Simulation summary

Sn5S4Se6 [P3m1], indium dopant on a tin site (site 4 of 5), substituted fraction x = 1/15 / HSE06+D3(BJ) (remark: doubtful: it includes the strain energy of another functional's geometry) / energy of substitution: 0.75 eV